Simulation summary

According to r²SCAN, Rh3PdSn4 in Pm has an atomic volume of 18.9 Å3/atom.

At the HSE06 level, Rb2Ba(CO3)2 in R-3m shows a calculated bandgap of 5.35 eV.

According to HSE06, Cs2K3CuAs2 in P6_3/mmc has a calculated minimum vertical gap between the valence and conduction bands of 1.04 eV and a calculated energy gap including spin-orbit interaction of 0.88 eV.

According to r²SCAN, CaPd2Sn2 in P4/nmm has an ε2^inter(3 eV) of 4.2 and an ε2^inter(5 eV) of 6.9.

According to r2SCAN+U, Hg4NiF10 in C2/m has a me* at 4° from a of 0.37 m₀, a me* along b of 0.42 m₀ and an effective electron mass at 4° to the ab-plane normal of 0.60 m₀.

According to r²SCAN, Mg3CuGa3Ge2 in P-62m has an unscreened Drude plasma energy of 5.32 eV, a lowest of the three principal unscreened plasma energies of 5.06 eV, an energy of the lowest-lying plasmon of 14.85 eV, a negative of the ratio of the real to the imaginary part of the permittivity at 633 nm of 0.13, a solar absorptance at zero transmittance of 34 % and a visible light transmittance of a 10 nm film of 9 %.

At the r²SCAN level, La8CoRh2Au in P2/m shows a n(Rh 4d) per atom summed over filled states of 8.3, a rhodium 4d band centre (filled states only, Fermi level at zero) of -2.89 eV, a n(Au 5d) per atom summed over filled states of 9.5 and a gold 5d band centre (filled states only, Fermi level at zero) of -5.28 eV.

According to r²SCAN, Na3Sm2TmS6 in C2/m (remark: 4f levels left out) has a calculated bandgap of 2.62 eV.

At the r2SCAN shifted to the HSE06 gap level, KNaNbF6 in C2/c shows a calculated offset of the absorption onset above the band gap of 0.09 eV, a lowest photon energy with direct absorption coefficient α_dir ≥ 10 μm⁻¹ of 8.30 eV, a direct-transition absorption coefficient α(589 nm) of 0.00 per μm and a η_max of an ideal 0.5 μm thick solar cell (direct transitions only) of 2.0 %.

At the r²SCAN level, Na4NpO4(OH)3·2H2O in P-1 shows a n(H 1s) per atom summed over filled states of 0.3 and a VBM-referenced center of mass of the occupied H 1s partial DOS of -5.73 eV.

According to r²SCAN, YNiP in P63/mmc has a Re εr at 633 nm wavelength of 1.2 and a dielectric loss factor ε″ at 633 nm wavelength of 9.0.

At the r²SCAN level, Y3MnGaS7 in P6_3 shows a me* (∥ ab) of 3.5 m₀ and a me* along c of 1.2 m₀.

According to r²SCAN, Fe3Ir in P4/mmm has a minimum Fe–Fe interatomic distance of 2.51 Å and a dNN(Fe–Ir) of 2.58 Å.

At the r²SCAN level, Ti5W in P-62m shows a saturation magnetization of 0.11 T and a spin polarization ratio at the Fermi level of 11 %.

At the r2SCAN+rVV10 level, SbSCl in Pnma shows an EFG Vzz (Sb) of -23.8 ×10²¹ V/m², a Sb-site field-gradient asymmetry parameter of 0.17, a modulus of the antimony nuclear quadrupole coupling e²Qq/h of 313 MHz, a highest pure quadrupole resonance frequency of antimony of 93.2 MHz, an EFG Vzz (S) of 5.86 ×10²¹ V/m² and a S-site field-gradient asymmetry parameter of 0.91.

At the r2SCAN+U level, Ac4MgCr3O12 in P-1 shows a Bader partial charge averaged over Mg sites of 1.75 e, a Bader partial charge averaged over Cr sites of 1.92 e, a Bader partial charge averaged over Ac sites of 2.27 e and a Bader partial charge averaged over O sites of -1.38 e.

At the r²SCAN level, TlCaGaO4 in Cmcm shows a mean Bader basin volume V_Bader of Tl of 18.7 Å^3, a mean Bader basin volume V_Bader of Ca of 11.6 Å^3, a mean Bader basin volume V_Bader of Ga of 8.9 Å^3 and a mean Bader basin volume V_Bader of O of 14.9 Å^3.

At the r²SCAN level, Cs3RbK2F6 in C2/m shows a modulus of the potassium nuclear quadrupole coupling e²Qq/h of 1.72 MHz and a highest pure quadrupole resonance frequency of potassium of 0.859 MHz.

At the r²SCAN level, Cu8Ge in I4/mmm shows a B0 of 156 GPa.

At the r2SCAN+rVV10 level, La3YBi4 in Cmmm shows a perceptual lightness L* of 69, an a* (CIELAB colour) of 0.00, a b* value of -1 and a chroma C* of 1.

According to r2SCAN+rVV10, Cs3LaP2S8 in P2_1 has a n(S 3p) per atom summed over filled states of 4.7 and a VBM-referenced center of mass of the occupied S 3p partial DOS of -2.12 eV.

According to r²SCAN, L11 CoPt has a perceptual lightness L* of 86, an a* (CIELAB colour) of 0.00, a b* value of 3 and a chroma C* of 3.

According to r²SCAN, Zr4RhPd3 in Pm has an unscreened Drude plasma energy of 2.91 eV, a lowest of the three principal unscreened plasma energies of 2.73 eV, an energy of the lowest-lying plasmon of 14.21 eV, a negative of the ratio of the real to the imaginary part of the permittivity at 633 nm of 0.03, a solar absorptance at zero transmittance of 44 % and a visible light transmittance of a 10 nm film of 25 %.

At the r2SCAN+rVV10 shifted to the HSE06 gap level, C9H10O2 in P21 shows a lowest photon energy with direct absorption coefficient α_dir ≥ 1 μm⁻¹ of 5.10 eV, a calculated offset of the absorption onset above the band gap of 0.01 eV, a lowest photon energy with direct absorption coefficient α_dir ≥ 10 μm⁻¹ of 5.25 eV, a direct-transition absorption coefficient α(589 nm) of 0.00 per μm and a η_max of an ideal 0.5 μm thick solar cell (direct transitions only) of 0.0 %.

According to r²SCAN, Ca2Ni3AlAs4 in P-4m2 has a DOS at EF of 0.46 per eV per atom.

According to r²SCAN, Sc6AsSe5 in C2/m has a second-order elastic constant C46 of 22.7 GPa.

At the r2SCAN + SOC level, Li2ThSnCl8 in P-1 shows a valence-band spin splitting Δv of 0.00 meV, a k-linear spin-splitting coefficient of the valence band of 0.00 eV Å, a spin splitting ΔCB of 0.00 meV and a coefficient α of the linear-in-k spin splitting in the conduction band of 0.00 eV Å.

According to r²SCAN, Pr5Sn3 in I4/mcm has an absolute local spin moment on Pr with SOC included and 4f moments omitted of 0.33 μ_B and a net non-4f spin moment including spin–orbit interaction of 3.47 μB per formula unit.

According to r2SCAN+rVV10, Cs2(N3)I in P4/mbm has a Bader partial charge averaged over Cs sites of 0.84 e, a Bader partial charge averaged over N sites of -0.29 e and a Bader partial charge averaged over I sites of -0.79 e.

At the r²SCAN level, Fr2Rb3IO6 in C2/m shows a dNN(I–O) of 1.92 Å, a dNN(Rb–O) of 2.80 Å and a dNN(Fr–O) of 2.93 Å.

According to HSE06, SrMo6S8 in R-3 has a minimum electron effective mass m*e,min over all directions of 0.82 m₀, a me* (heaviest direction) of 1.0 m₀, a DOS effective mass md* of the conduction band of 2.5 m₀, an effective density of states in the conduction band at 300 K of 9.8e+19 per cm³, a hole effective mass mh* of 1.1 m₀ and a mh* in the lightest direction of 0.99 m₀.

At the r²SCAN level, SrCoIn5 in P4/mmm shows an atomic volume of 23.9 Å3/atom.